First-principles data

compound & space group & theory & remark & formation enthalpy [eV/atom] \\
\hline
HfTiSi2C4 & P3m1 & DFT-PBEsol & - & -0.05 \\
GaAuTe$_{2}$ & #1 & HSE06+D3(BJ) & - & -0.15 \\
AlCuS$_{2}$ & #156 & r2SCAN+D4 & doubtful: it includes the strain energy of another functional's geometry & -0.89 \\
Al$_{5}$CuHf & #123 & MS2 & - & -0.23 \\
CaGeSeO$_{6}$ & #149 & r2SCAN+rVV10 & - & -1.80 \\
RhW$_{4}$ & #166 & DFT-r2SCAN & - & 0.18 \\
Ag$_{5}$Co & #65 & DFT-PBEsol & not the ground state & 0.25 \\
ZnNa$_{3}$F$_{6}$ & #12 & DFT-r2SCAN & - & -2.55 \\
LuRbO2 & R-3m & DFT-r2SCAN & - & -2.71 \\
MgCaSrTeO$_{6}$ & #8 & DFT-HSE06 & - & -2.34 \\
AlZr$_{3}$CN & #164 & DFT-PBEsol & - & -1.12 \\
Ag2CuSbS4 & I-42m & DFT (LDA) & - & -0.20 \\